{"compound": "freestanding Hf0.5Zr0.5O2 membrane with (101) faces and 8 cation layers, derived from the polar oIII polymorph (Pca2_1)", "system": "polar c axis, layer-by-layer Hf/Zr ordering, 3 adsorbed HF per face per 37 Å² surface unit cell", "method": "r2SCAN+rVV10", "remark": "not checked against measurements; it may have no barrier to the lower form; only metastable", "average M–(μ_3-OH) bond length at the P+ surface [Å]": 2.28, "average Bader charge of OH coordinated to 3 cations on the positively polarized surface [e]": -0.68, "mean bond distance to the cation for 1-coordinate H2O on the positively polarised face [Å]": 2.29, "mean q_Bader of H2O bound to 1 cation (P+ surface) [e]": 0.05}